First-principles data

| formula | case | functional | remark | result |
|---|---|---|---|---|
| Si(100)-(2×1):H with H–Si–Si–H dimers | Cl atom (bonded to Si of the surface) of reacted PCl3 (split into Cl2P (on Si) and Cl (on Si)), coverage 0.85 per nm² | PBEsol ΔSCF on r2SCAN+rVV10 geometries | not checked against measurements; other products may be lower | core-level Cl 2p3/2 binding-energy shift (relative to Cl bonded to P in gaseous PCl3) -2.48 eV |
| bare C54-TiSi2(001) | Cl atom (bonded to Si, and to Ti of the surface; one of 2 alike) of intact adsorbed SiCl4, coverage 0.64 per nm² | RPBE ΔSCF on r2SCAN+rVV10 geometries | not checked against measurements; the thin slab distorts; the surface is metastable, as it has a lower form; at best metastable, as a reacted form is lower | core-level Cl 2p3/2 binding-energy shift (relative to Cl bonded to Si in gaseous SiCl4, after adding the adsorbate-free surface's work function) -2.08 eV |
| adsorbate-free Co(0001) | Cl atom (in Cl2Si; bonded to Si) of reacted Si2Cl6 (split into Cl3Si2 (on Co) and 3 × Cl (on Co)), coverage 1.19 per nm² | r2SCAN ΔSCF on r2SCAN+rVV10 geometries | not checked against measurements; other products may be lower | core-level Cl 2p3/2 binding-energy shift (relative to Cl bonded to Si in gaseous Si2Cl6, after adding the adsorbate-free surface's work function) -2.51 eV; initial-state part of the Cl 2p3/2 shift (relative to Cl bonded to Si in gaseous Si2Cl6, after adding the adsorbate-free surface's work function) -0.29 eV; final-state (screening) part of the Cl 2p3/2 shift (relative to Cl bonded to Si in gaseous Si2Cl6, after adding the adsorbate-free surface's work function) -2.22 eV |
| AlN(10-10) with one NH₂ on each surface Al atom and one H on each surface N atom | Cl atom (in ClH2Si; bonded to Si; accepting 3 H bonds from N) of the adsorbed product of the step N-H* + SiH2Cl2 → N-SiH2Cl* + HCl, coverage 1.08 per nm² | r2SCAN ΔSCF on r2SCAN+rVV10 geometries | not checked against measurements; the product may have lower forms | core-level Cl 2p3/2 binding-energy shift (relative to Cl bonded to Si in gaseous SiH2Cl2) -4.76 eV; initial-state part of the Cl 2p3/2 shift (relative to Cl bonded to Si in gaseous SiH2Cl2) -3.15 eV; final-state (screening) part of the Cl 2p3/2 shift (relative to Cl bonded to Si in gaseous SiH2Cl2) -1.61 eV |
| am-SiO₂ with a surface OH concentration of 4.1 per nm² | Cl atom (in BCl2; bonded to B; one of 2 alike) of the adsorbed product of the step O-H* + BCl3 → O-BCl2* + HCl, coverage 0.69 per nm² | r2SCAN ΔSCF on r2SCAN+rVV10 geometries | not checked against measurements; one small patch, and a learned potential made the glass; the surface is metastable, as it has a lower form; the product may have lower forms | core-level Cl 2p3/2 binding-energy shift (relative to Cl bonded to B in gaseous BCl3) -0.75 eV; initial-state part of the Cl 2p3/2 shift (relative to Cl bonded to B in gaseous BCl3) -0.20 eV; final-state (screening) part of the Cl 2p3/2 shift (relative to Cl bonded to B in gaseous BCl3) -0.55 eV |
| bare Ir(111) | Cl atom (in AlCl2; bonded to Al, and to Ir of the surface) of the adsorbed product of the step AlCl3 → AlCl2* + Cl*, coverage 0.98 per nm² | PBEsol ΔSCF on r2SCAN+rVV10 geometries | not checked against measurements; the product may have lower forms | core-level Cl 2p3/2 binding-energy shift (relative to Cl bonded to Al in gaseous AlCl3, after adding the adsorbate-free surface's work function) -2.29 eV |
| adsorbate-free Cu(111) | Cl atom (bonded to 3 Cu of the surface) of reacted SiMe2Cl2 (split into C2H6ClSi (on Cu) and Cl (on Cu)), coverage 1.14 per nm² | PBEsol ΔSCF on r2SCAN+rVV10 geometries | not checked against measurements; other products may be lower | core-level Cl 2p3/2 binding-energy shift (relative to Cl bonded to Si in gaseous SiMe2Cl2, after adding the adsorbate-free surface's work function) -2.46 eV |
| clean NiSi(010) (Pnma setting, b the shortest axis) | Cl atom (bonded to Si of the surface) of reacted SiCl4 (split into Cl3Si (on Ni and Si) and Cl (on Si)), coverage 0.89 per nm² | RPBE ΔSCF on r2SCAN+rVV10 geometries | not checked against measurements; the thin slab distorts; the surface is metastable, as it has a lower form; other products may be lower | core-level Cl 2p3/2 binding-energy shift (relative to Cl bonded to Si in gaseous SiCl4, after adding the adsorbate-free surface's work function) -3.47 eV |
| surface-hydroxylated m-HfO₂(-111) (2.3 OH_t and 2.3 OH_br per nm²) | Cl atom (in Cl2HHfO; bonded to Hf, and to Hf of the surface) of the adsorbed product of the step O-HfCl3* + H2O → O-HfCl2(OH)* + HCl (earlier: HfCl4 binds at O-H and loses Cl as HCl), coverage 0.76 per nm² | PBEsol ΔSCF on r2SCAN+rVV10 geometries | not checked against measurements; the product may have lower forms | core-level Cl 2p3/2 binding-energy shift (relative to Cl bonded to Hf in gaseous HfCl4) -2.45 eV |
| adsorbate-free Mo(110) | Cl atom (in Cl3Hf; bonded to Hf) of the adsorbed product of the step HfCl4 → HfCl3* + Cl*, coverage 0.89 per nm² | RPBE ΔSCF on r2SCAN+rVV10 geometries | not checked against measurements; the product may have lower forms; a charge-transfer final state, so the main line may lie higher | core-level Cl 2p3/2 binding-energy shift (relative to Cl bonded to Hf in gaseous HfCl4, after adding the adsorbate-free surface's work function) -2.71 eV |
| bare W(110) | Cl atom (bonded to 3 W of the surface; one of 2 alike) of the adsorbed product of the step MoCl4* → MoCl3* + Cl* (earlier: MoCl5 dissociates at its bond to Cl), coverage 0.88 per nm² | RPBE ΔSCF on r2SCAN+rVV10 geometries | not checked against measurements; the product may have lower forms | core-level Cl 2p3/2 binding-energy shift (relative to Cl bonded to H in gaseous HCl, after adding the adsorbate-free surface's work function) -3.19 eV |
| bare (0001) surface of α-Al₂O₃ | Cl atom (bonded to Al of the surface) of reacted Si2Cl6 (split into Cl5Si2 (on Al and O) and Cl (on Al)), coverage 0.73 per nm² | PBEsol ΔSCF on r2SCAN+rVV10 geometries | not checked against measurements; other products may be lower | core-level Cl 2p3/2 binding-energy shift (relative to Cl bonded to Si in gaseous Si2Cl6) -2.74 eV |